First-principles data

Q: What does r2SCAN give for Zr4PdGa (space group I422)?
A: The single-crystal elastic constant C11 is 169 GPa, the single-crystal elastic constant C12 is 98.2 GPa, the single-crystal elastic constant C13 is 100 GPa, the single-crystal elastic constant C33 is 145 GPa, the single-crystal elastic constant C44 is 34.8 GPa and the single-crystal elastic constant C66 is 1.7 GPa.

Task: estimate the r²SCAN+rVV10 result for La8Bi3AsTe4 (space group R-3m).
Answer: rigidity modulus 31.5 GPa, elastic modulus (E) 80.1 GPa, negative ratio of transverse to axial strain 0.27, density 7.05 g/cm^3, bulk modulus under hydrostatic loading 58.3 GPa and elastic anisotropy index Aᵁ 2.2

Q: What does HSE06 give for C11H15ClN4 (space group P2_1)?
A: The calculated E_gap is 5.42 eV.

Q: What does r2SCAN give for MgIr (space group C2/m)?
A: The electron occupation of the 5d subshell per iridium atom is 8.4 and the normalized first moment of the occupied Ir 5d projected density of states about E_F is -2.79 eV.

Q: What does r2SCAN give for Na2YPaS4 (space group P2/m)?
A: The cell volume per atom is 22.9 Å^3/atom.

Q: What does r2SCAN give for HfZr2Pt4Sb4 (space group I-42m)?
A: The valence-band separation E_v1 − E_v2 is 0.01 eV.

Q: What does r2SCAN give for V2IrSi (space group Immm)?
A: The CIELAB lightness L* is 79, the redness (a*) is 1, the b* (CIELAB color) is 0.00 and the CIE 1976 a,b chroma is 1.

Q: What does r²SCAN+rVV10 give for ordered Hg0.5Cd0.5S (space group P2_1/m)?
A: The electron occupation of the 5d subshell per mercury atom is 9.9, the mercury 5d band centre (filled states only, valence band top at zero) is -6.52 eV, the electron occupation of the 4d subshell per cadmium atom is 10, the cadmium 4d band centre (filled states only, valence band top at zero) is -8.13 eV, the electron occupation of the 3p subshell per sulfur atom is 5.1 and the sulfur 3p band centre (filled states only, valence band top at zero) is -2.41 eV.

Q: What does HSE06 give for c-Na3PSe4?
A: The calculated E_gap is 2.09 eV.

Task: estimate the r2SCAN result for NiCu3Au4 (space group Pmmm).
Answer: partial DOS of Ni 3d states at E_F per eV and Ni atom 1.05, partial DOS of Cu 3d states at E_F per eV and Cu atom 0.11 and partial DOS of Au 5d states at E_F per eV and Au atom 0.10

Q: What does r2SCAN give for Sr2Ag3InSn4 (space group P-4m2)?
A: The average Bader volume per Sr atom is 21.0 Å^3, the average Bader volume per Ag atom is 25.0 Å^3, the average Bader volume per In atom is 25.2 Å^3 and the average Bader volume per Sn atom is 29.8 Å^3.

Task: estimate the r2SCAN result for Sc2Mg3Au2Zn (space group P-4m2).
Answer: ε_2 at 0.5 eV excluding the intraband (Drude) term 36, ε_2 at 0.75 eV excluding the intraband (Drude) term 62, ε_2 at 1 eV excluding the intraband (Drude) term 45, ε_2 at 1.25 eV excluding the intraband (Drude) term 29, ε_2 at 1.5 eV excluding the intraband (Drude) term 18 and ε_2 at 2 eV excluding the intraband (Drude) term 11